Q: What does DFT-LDA give for BaSrMgAs2 [#8]?
A: The ΔH_mix relative to Ba2MgAs2 (Cmc21) and Sr2MgAs2 (Cmc21) is 8.034 meV per atom.